crystal & space group & system & theory & a-axis lattice thermal conductivity [W/(m K)] & κ_ph ∥ b [W/(m K)] & c-axis phonon thermal conductivity k_ph [W/(m K)] \\
\hline
MoSeS & P-3m1 & at 300 K & r2SCAN+rVV10 & 66 & 66 & 1.7 \\